Within r2SCAN shifted to the HSE06 gap, Cs₂NpO₆Pt in I4/mmm, No. 139 is found to have a refractive index at long wavelengths of 2.32, an electronic permittivity of 5.36, a refractive index at 589 nm of 3.09, a birefringence at long wavelengths of 0.671, a birefringence at 589 nm of 1.798 and an onset of direct absorption at 1 per μm of 2.04 eV.
BaMo6O10 in Pnma was studied in r2SCAN+U, where its energy above hull equals 171 meV/atom and its density equals 6.72 g/cm³.
Within r2SCAN+rVV10, Na₅P₃O₁₀·6H₂O in P1̄, No. 2 is found to have a bulk over shear modulus of 2.60, a longitudinal sound speed of 5.18 km/s, a transverse sound speed of 2.61 km/s, a mean sound speed of 2.93 km/s, a Debye temperature of 403 K and a minimum lattice thermal conductivity of 1.2 W/(m K).
Co₄FeTi₃ in P4/mmm, No. 123 was studied in r²SCAN, where its net moment equals 0.93 μB per atom.
Ga₂GeV₅ in I4/mcm, No. 140 was studied in r²SCAN, where its electrons per atom (filled shells, Ge 4s) equals 1.4, its band centre from the Fermi level (filled shells, Ge 4s) equals -9.63 eV, its electrons per atom (filled shells, Ge 4p) equals 3.2 and its band centre from the Fermi level (filled shells, Ge 4p) equals -3.63 eV.
Cl₃NNp₂ in C2/m, No. 12 was studied in r²SCAN, where its energy of formation equals -2.23 eV per atom.
LaGeF7 in P21/c was studied in r²SCAN, where its mean Bader charge (La) equals 2.45 e, its mean Bader charge (Ge) equals 2.83 e and its mean Bader charge (F) equals -0.75 e.
Within r²SCAN, As₂BaPd₂ in P4/nmm, No. 129 is found to have a states at the Fermi level per eV per atom of its element (Ba 5d) of 0.42, a states at the Fermi level per eV per atom of its element (Pd 4d) of 0.44, a states at the Fermi level per eV per atom of its element (As 4s) of 0.047 and a states at the Fermi level per eV per atom of its element (As 4p) of 0.63.
Cu2Ag2Au5 in C2/m was studied in r²SCAN, where its volume equals 16.2 Å³ per atom.
Within r²SCAN, La₂NiSn₃ in Pmm2, No. 25 is found to have a volume of 27.1 Å³ per atom.
Within r2SCAN+rVV10, AgF₁₁Pd₂ in Ibam, No. 72 is found to have an energy of formation of -1.26 eV per atom.
RbMnNpO6 in P312 was studied in r2SCAN+U, where its magnetisation equals 0.23 T.
Within r²SCAN, Ca₂Ni₃Sn₅ in Ibam, No. 72 is found to have a calculated band gap of 0.00 eV.
Within r²SCAN, NdVO4 in I41/amd is found to have an electron mass (in the ab plane) of 1.3 m_e and an electron mass (along c) of 0.96 m_e.
B₂Mg₄O₂₅S₆ in P3̄, No. 147 was studied in r²SCAN, where its mean Bader charge (Mg) equals 1.80 e, its mean Bader charge (B) equals 2.48 e, its mean Bader charge (S) equals 4.14 e and its mean Bader charge (O) equals -1.48 e.
Within r2SCAN+U shifted to the HSE06 gap, ZnNiF5 in C2/c is found to have a refractive index at 589 nm (along c) of 1.59, a refractive index at 589 nm (along b) of 1.82 and a refractive index at 589 nm (perpendicular to the bc plane) of 2.07.